Simulation summary

## ring-C6 adsorbed on Al-terminated θ-CuAl2(001), ring-C6: a ring of bare carbon atoms
rev-vdW-DF2 results
remark: this method missed its lab check; the surface itself rearranges
E_form using CH₄ gas and H₂ gas as references: 11.51 eV

## reaction IrO₄⁺(g) → IrO₃(g) + O⁺(g)
ωB97M-V//ωB97X-D3(BJ) results
remark: not checked against measurements; unsure, as CCSD(T) disagrees; the double hybrid and the other functionals disagree
dissociation energy at 0 K: 5.40 eV

## Si2 W1 in #139, Ti replacing Si
RPBE on r²SCAN geometries results
remark: not checked against measurements; may not be converged with the cell's size
Ti impurity formation energy, referenced to bulk Ti and bulk Si: 0.91 eV

## amorphous In-Zn mixed oxide with a molar In-to-Zn ratio of 1:2, O atom (bonded to 2 In and 2 Zn; 3.07 Å from the defect) at an O vacancy holding one H (charge -1; as H on metal; the missing O was bonded to 2 In and 2 Zn; nearest metals Zn at 1.9 Å, Zn at 2.0 Å, In at 2.2 Å, In at 2.4 Å and Zn at 3.3 Å)
LAK on r²SCAN geometries results
remark: such values missed their lab check; a learned potential made the glass; it may ionize in a larger cell; metals trap two of the electrons, and in HSE06 such forms are almost never as stable as charge +1
¹⁷O quadrupolar coupling constant C_Q: 1.73 MHz

## decomposition of surface-bound NH₂ to surface-bound NH and hydrogen adatom on W(110)
optB88-vdW//rev-vdW-DF2 results
remark: the same calculation in rev-vdW-DF2 missed its lab check
barrier height from the adsorbed reactant to the transition state: 0.66 eV

## amorphous Al₂O₃ surface with an OH density of 7.2 nm⁻², reaction [C6H6N]* + MoOF4 → F* + [C6H6N]MoOF3 at a full inhibitor layer of aniline (bound by aniline + OH* → C6H6N* + H2O; 4.5 per nm²), 10 Pa gas pressure, 1.11 nm² cell
transition-state theory on HSE06-D3(BJ)//r²SCAN+rVV10 results
remark: not checked against measurements; from a constrained structure, not a true saddle; in the adsorbed product the ligand only bridges to the surface; one patch of a glass that a learned potential made; the slab has a lower form; the top may be a constrained point on the way into the layer; with estimated vibrations
log10 of the net turnover frequency in s⁻¹ at 250 °C, neglecting competing reactions: -6.0
log10 of the net turnover frequency in s⁻¹ at 400 °C, neglecting competing reactions: -4.6
log10 of the net turnover frequency in s⁻¹ at 550 °C, neglecting competing reactions: -3.7

## free-standing (1̄01) slab of monoclinic (P21/c) HfO₂ with 8 cation layers, each surface carrying 1 added HF per 35 Å²
HSE06 on r²SCAN+rVV10 geometries results
remark: not checked against measurements; sensitive to the arrangement of H; the k-mesh can miss a band edge
mean electron affinity χ of the two faces, referenced to the bulk conduction band minimum: 2.80 eV

## hydroxylated (1̄11) surface of monoclinic ZrO₂ with 4.5 bridging OH groups per nm², surface O atom (bonded to H and Zr; accepting an H bond from O; 0.3 Å above the adsorbate-free surface's top heavy atom) beside intact adsorbed SiMe2(NMe2)2, at a coverage of 0.75/nm²
r²SCAN on r²SCAN+rVV10 geometries results
remark: a bond of the surface opens
Bader charge on O in the ground state: -1.28 e
Bader charge of O with the core hole (hole charge included): -0.80 e

## Ru in #194, pair of O atoms occupying interstitial sites, supercell of 96 sites, d(O–O) = 3.10 Å, no host neighbors in common, CN(O–Ru) = 4 each
r²SCAN results
remark: not checked against measurements; the interaction reaches far, so further shells and periodic images may matter
binding energy (positive for attraction): 0.449 eV

## Al(N(CH₃)₂)(acac)* → Al(N(CH₃)₂)* + acac* on Al/Ni-terminated NiAl(110), acac: acetylacetonate
optB88-vdW//rev-vdW-DF2 results
remark: the same calculation in rev-vdW-DF2 missed its lab check
barrier height from the adsorbed reactant to the transition state: 1.86 eV

## silicon (001) (clean, 2x1 reconstruction), gain peak (mostly the symmetric Ge-H stretch of GeH3 bonded to Ge) in the infrared difference spectrum (after less before, reacting groups only, field normal to the surface, 20 cm-1 line width) of the step GeH4(g) → GeH3* + H* (at neighbouring atoms of two dimers in one row (bare Ge and bare Ge)), computational cell 2.4 nm² in area
r²SCAN+rVV10 results
remark: not checked against measurements; this method's intensities are noisy on Si and Ge, and weak ones by twofold or more; the product may have lower forms
gain in integrated IR intensity per cell, taken as that of one line of matching height: 20 km/mol

## Al in #225, tellurium replacing aluminum at the intrinsic stacking fault on the (111) plane, referenced to the corresponding site in the bulk crystal
RPBE on rescaled r²SCAN geometries (VASP) results
remark: not checked against measurements
segregation energy in a hexagonally stacked layer 1.2 Å from the fault centre: -0.162 eV
E_site at d = 3.5 Å from the fault center (cubic layer): -0.031 eV